DFT results

Crystal; Symmetry; System; Functional; Remark; Result
ordered Hf0.5Zr0.5; P-6m2, no. 187; (0001) biaxial strain, ε = +1.5%; LDA; -; average DOS within approximately ±0.2 eV of the Fermi level 0.919 states/eV per atom
Co2ZrSi2; I4/mmm; -2.25% uniaxial strain along [110]; LDA; -; "average DOS within approximately ±0.2 eV of the Fermi level 0.471 states/eV per atom; strain energy 7.166 meV per atom; tension-positive uniaxial stress -8.445 GPa"
HfZrO4; Pmmn; +1% uniaxial strain along [100]; HSE06@PBE; -; calculated E_g^dir 6.178 eV
TaNbN2; Amm2; Amm2 order with 58% unlike pairs; PET-OMAD-S (machine-learned potential); -; compression modulus 307 GPa
Sr3ZrTi2O9; P4/mmm; +2.4% biaxial strain in the (001) plane; PBE; -; "cell length a 4.133 Å; cell length c 11.87 Å; calculated density 4.865 g/cm³; ⟨d_NN⟩ 2.161 Å; shortest bond length from O to its first coordination sphere 1.903 Å; longest O bond length in the first coordination shell 2.102 Å"
SnSi3O8; C2/m; -2% biaxial strain in the (010) plane; PBEsol; without LO-TO splitting; highest optical phonon frequency at Γ 912 cm⁻¹
cubic AlF3; -; (001) biaxial strain, ε = +2%; LDA; -; "strain energy 9.869 meV per atom; mean biaxial stress (tension positive) 6.714 GPa"
GaAlP2; F-43m; -; PBE; -; E − E(R3m ordering) 0.004 meV per atom